cassiterite (SnO2), tin-site palladium (Pd_Sn), charge +1, spin 1/2, about C2v symmetry, nucleus: Sn with 6 O at 2.05 to 2.10 Å, 5.49 Å from the atom with the most spin, mean of 2 alike by hybrid DFT (HSE06) (remark: the isotropic part lacks core polarization) => ¹¹⁹Sn isotropic hyperfine parameter 8.29 MHz, ¹¹⁹Sn dipolar hyperfine coupling T (A∥ = a_iso + 2T) 0.56 MHz